{"formula": "amorphous form of InGaZnO4", "case": "Zn atom (neighbours O at 1.91, 1.96 and 2.02 Å; H at 1.76 Å; nearest metal Ga at 2.93 Å; 1.76 Å from the defect) at an O vacancy holding one H (charge +1; as H on metal; the missing O was bonded to 2 In, 1 Ga and 1 Zn; nearest metals In at 2.0 Å, Zn at 2.1 Å, Ga at 2.2 Å, In at 2.8 Å and Zn at 3.2 Å)", "xc": "r2SCAN ΔSCF", "remark": "not checked against measurements; a learned potential made the glass; without the cell's charged background, about 0.2 eV higher per unit of positive charge", "core-level Zn 2p binding-energy shift (relative to its element's mean in the defect-free film) [eV]": 0.35}
{"formula": "Si-I", "case": "Sb-Zn pair (Sb_Si–Zn_Si), charge -1, atom: Zn with 3 Si at 2.32 Å and 1 Sb at 2.57 Å, part of the defect", "xc": "HSE06 ΔSCF on r2SCAN geometries", "remark": "such values missed their lab check, which had only other elements; one k-point can split like atoms by about 0.3 eV", "core-level Zn 2p binding-energy shift (relative to Zn on Si's site at charge -2) [eV]": 0.57}
{"formula": "amorphous InGaZnO_x (In/Ga/Zn molar ratio 1/3/6)", "case": "Zn atom (with a share of the trapped electrons; neighbours O at 1.97, 1.98 and 2.02 Å; nearest metal Zn at 2.34 Å; 3.72 Å from the defect) at interstitial H (charge -1; as a hydroxyl; nearest metals Zn at 2.4 Å, Zn at 2.5 Å, Ga at 2.8 Å, Ga at 2.9 Å and Zn at 2.9 Å)", "xc": "r2SCAN ΔSCF", "remark": "not checked against measurements; a learned potential made the glass; it may ionize in a larger cell; metals trap two of the electrons, and in HSE06 such forms are almost never as stable as charge +1; without the cell's charged background, about 0.2 eV higher per unit of positive charge", "core-level Zn 2p binding-energy shift (relative to its element's mean in the defect-free film) [eV]": -1.06}
{"formula": "amorphous In-Zn-O with In:Zn = 1:1", "case": "Zn atom (neighbours O at 1.91, 1.96, 1.97 and 2.04 Å; nearest metal In at 2.91 Å; 3.96 Å from the defect) at interstitial H (charge +1; as a hydroxyl; nearest metals In at 2.3 Å, Zn at 2.5 Å, In at 2.6 Å, In at 2.6 Å and In at 2.9 Å)", "xc": "HSE06 ΔSCF on r2SCAN geometries", "remark": "not checked against measurements; a learned potential made the glass; without the cell's charged background, about 0.2 eV higher per unit of positive charge", "core-level Zn 2p binding-energy shift (relative to its element's mean in the defect-free film) [eV]": 0.07}
{"formula": "amorphous In-Ga-Zn oxide (In:Ga:Zn = 1:1:4)", "case": "Zn atom (neighbours O at 1.95, 1.96 and 2.00 Å; H at 1.58 Å; nearest metal Zn at 2.81 Å; 1.58 Å from the defect) at an O vacancy holding one H (charge -1; as H on metal; the missing O was bonded to 4 Zn; nearest metals Zn at 1.5 Å, Zn at 1.7 Å, In at 2.1 Å, Zn at 2.7 Å and Zn at 3.3 Å)", "xc": "HSE06 ΔSCF on r2SCAN geometries", "remark": "not checked against measurements; a learned potential made the glass; it may ionize in a larger cell; metals trap two of the electrons, and in HSE06 such forms are almost never as stable as charge +1; without the cell's charged background, about 0.2 eV higher per unit of positive charge", "core-level Zn 2p binding-energy shift (relative to its element's mean in the defect-free film) [eV]": -0.14}
{"formula": "amorphous In-Zn-O with In:Zn = 1:3", "case": "metal atom (of those within 4 Å) whose 1s level changes most at an O vacancy (charge +2)", "xc": "HSE06 ΔSCF on r2SCAN geometries", "remark": "not checked against measurements; a learned potential made the glass; without the cell's charged background, about 0.2 eV higher per unit of positive charge; some sites include a lasting rearrangement of the glass", "core-level Zn 2p binding-energy shift (relative to its element's mean in the defect-free film, mean over 15 sites where that is Zn) [eV]": 0.43, "core-level Zn 2p binding-energy shift (relative to its element's mean in the defect-free film, lowest of 15 sites where that is Zn) [eV]": 0.03, "core-level Zn 2p binding-energy shift (relative to its element's mean in the defect-free film, highest of 15 sites where that is Zn) [eV]": 0.70, "core-level Zn 2p binding-energy shift (relative to its element's mean in the defect-free film, mean over the 7 sites where it's bonded to 3 O) [eV]": 0.57, "core-level Zn 2p binding-energy shift (relative to its element's mean in the defect-free film, mean over the 8 sites where it's bonded to 4 O) [eV]": 0.31}
{"formula": "amorphous InGaZnO_x (In/Ga/Zn molar ratio 2/1/1)", "case": "Zn atom (neighbours O at 1.88, 1.89 and 1.90 Å; nearest metal Ga at 2.91 Å; 2.22 Å from the defect) at an O vacancy (charge +2; the missing O was bonded to 2 In and 2 Zn; nearest metals Zn at 2.2 Å, Zn at 2.4 Å, In at 2.5 Å, In at 2.7 Å and Ga at 2.9 Å)", "xc": "HSE06 ΔSCF on r2SCAN geometries", "remark": "not checked against measurements; a learned potential made the glass; includes a lasting rearrangement of the glass; without the cell's charged background, about 0.2 eV higher per unit of positive charge", "core-level Zn 2p binding-energy shift (relative to its element's mean in the defect-free film) [eV]": 0.53}
{"formula": "amorphous InGaZnO_x (In/Ga/Zn molar ratio 3/1/2)", "case": "Zn atom (neighbours O at 1.91, 1.93, 1.98 and 1.99 Å; nearest metal In at 3.00 Å), quenched sample no. 2, free of defects", "xc": "HSE06 ΔSCF on r2SCAN geometries", "remark": "not checked against measurements; a learned potential made the glass", "core-level Zn 2p binding-energy shift (relative to its element's mean in the defect-free film) [eV]": -0.08}
{"formula": "amorphous Ga-Zn-O with Ga:Zn = 1:5", "case": "Zn atom (with a share of the trapped electrons; neighbours O at 1.96 and 2.01 Å; nearest metal Zn at 2.53 Å; 1.6 Å from the defect) at an O vacancy (charge 0; the missing O was bonded to 4 Zn; nearest metals Zn at 1.5 Å, Zn at 1.6 Å, Zn at 2.3 Å, Zn at 2.4 Å and Zn at 3.6 Å)", "xc": "LAK ΔSCF on r2SCAN geometries", "remark": "not checked against measurements; a learned potential made the glass", "core-level Zn 2p binding-energy shift (relative to its element's mean in the defect-free film) [eV]": 0.64}
{"formula": "amorphous InGaZnO_x (In/Ga/Zn molar ratio 5/1/6)", "case": "Zn atom (with a share of the trapped electrons; neighbours O at 1.99, 2.00 and 2.01 Å; nearest metal Ga at 2.54 Å; 1.72 Å from the defect) at an O vacancy (charge 0; the missing O was bonded to 1 In, 1 Ga and 1 Zn; nearest metals Ga at 1.5 Å, Zn at 1.7 Å, In at 2.4 Å, Zn at 3.2 Å and In at 3.7 Å)", "xc": "HSE06 ΔSCF on r2SCAN geometries", "remark": "not checked against measurements; a learned potential made the glass", "core-level Zn 2p binding-energy shift (relative to its element's mean in the defect-free film) [eV]": -0.24}
{"formula": "amorphous In-Zn-O with In:Zn = 1:2", "case": "Zn atom (with a share of the trapped electrons; neighbours O at 1.99, 2.06 and 2.18 Å; nearest metal Zn at 2.65 Å; 3.79 Å from the defect) at interstitial H (charge -1; as a hydroxyl; nearest metals Zn at 2.4 Å, In at 2.4 Å, In at 2.8 Å, Zn at 3.0 Å and In at 3.0 Å)", "xc": "LAK ΔSCF on r2SCAN geometries", "remark": "not checked against measurements; a learned potential made the glass; it may ionize in a larger cell; metals trap two of the electrons, and in HSE06 such forms are almost never as stable as charge +1; without the cell's charged background, about 0.2 eV higher per unit of positive charge", "core-level Zn 2p binding-energy shift (relative to its element's mean in the defect-free film) [eV]": 0.46}
{"formula": "amorphous InGaZnO_x (In/Ga/Zn molar ratio 1/3/2)", "case": "Zn atom (neighbours O at 1.84, 1.86 and 2.16 Å; nearest metal Ga at 2.82 Å; 2.75 Å from the defect) at an O vacancy (charge +2; the missing O was bonded to 2 In and 2 Zn; nearest metals In at 2.0 Å, In at 2.2 Å, Zn at 2.7 Å, Zn at 3.2 Å and Zn at 3.7 Å)", "xc": "HSE06 ΔSCF on r2SCAN geometries", "remark": "not checked against measurements; a learned potential made the glass; without the cell's charged background, about 0.2 eV higher per unit of positive charge", "core-level Zn 2p binding-energy shift (relative to its element's mean in the defect-free film) [eV]": 1.27}
{"formula": "amorphous InGaZnO_x (In/Ga/Zn molar ratio 2/1/3)", "case": "Zn atom (neighbours O at 1.91, 1.95 and 2.09 Å; H at 1.67 Å; nearest metal Zn at 2.91 Å; 1.67 Å from the defect) at interstitial H (charge -1; as H on metal; nearest metals Zn at 1.7 Å, In at 2.0 Å, Zn at 3.0 Å, In at 3.0 Å and Zn at 3.5 Å)", "xc": "LAK ΔSCF on r2SCAN geometries", "remark": "not checked against measurements; a learned potential made the glass; usually not the lowest form at this charge; without the cell's charged background, about 0.2 eV higher per unit of positive charge", "core-level Zn 2p binding-energy shift (relative to its element's mean in the defect-free film) [eV]": -0.39}
{"formula": "wurtzite ZnO", "sg": "P63mc, no. 186", "case": "native O interstitial (O_i), charge 0, atom: Zn with 4 O at 1.93 to 1.97 Å, 1.9 Å from the defect", "xc": "r2SCAN ΔSCF", "remark": "such values missed their lab check, which had only other elements", "core-level Zn 2p binding-energy shift (relative to the perfect crystal) [eV]": 0.04, "initial-state part of the Zn 2p shift (relative to the perfect crystal) [eV]": 0.11, "final-state (screening) part of the Zn 2p shift (relative to the perfect crystal) [eV]": -0.07}